## C16H13FN2O6 in P21
r2SCAN+rVV10 results
nearest-neighbour bond length d(H–N): 1.03 Å
nearest-neighbour bond length d(C–H): 1.08 Å
nearest-neighbour bond length d(C–O): 1.21 Å
nearest-neighbour bond length d(C–F): 1.34 Å
C–C nearest-neighbor distance: 1.35 Å
nearest-neighbour bond length d(C–N): 1.37 Å

## TaNb2Rh in Ama2
DFT-r2SCAN results
Nb–Nb nearest-neighbor distance: 2.56 Å
nearest-neighbour bond length d(Ta–Nb): 2.57 Å
nearest-neighbour bond length d(Ta–Rh): 2.86 Å